{"formula": "amorphous Mg40Si36La24 oxynitride with 26% N", "xc": "HSE06", "remark": "a learned potential made the glass", "theoretical Eg including tail states [eV]": 3.923}
{"formula": "amorphous Si71Sr29 oxide", "xc": "HSE06", "remark": "a learned potential made the glass", "theoretical Eg including tail states [eV]": 5.531}
{"formula": "glassy Si35.1Y2.2O40.7N21.9", "xc": "HSE06", "remark": "a learned potential made the glass", "theoretical Eg including tail states [eV]": 4.557}
{"formula": "non-crystalline SiYTaOx (Si:Y:Ta = 77:14:9)", "xc": "HSE06", "remark": "a learned potential made the glass", "theoretical Eg including tail states [eV]": 5.592}
{"formula": "glassy Si32.8Ti2.1O56N9.1", "xc": "HSE06", "remark": "a learned potential made the glass", "theoretical Eg including tail states [eV]": 4.085}
{"formula": "glassy Si29.5Sc4.9Al3O46.4N16.3", "xc": "HSE06", "remark": "a learned potential made the glass", "theoretical Eg including tail states [eV]": 4.305}
{"formula": "amorphous Si85Al15 oxide", "xc": "HSE06", "remark": "a learned potential made the glass", "theoretical Eg including tail states [eV]": 6.168}
{"formula": "glassy Si21.5Ta11.3Al2.5O44N20.7", "xc": "HSE06", "remark": "a learned potential made the glass", "theoretical Eg including tail states [eV]": 3.354}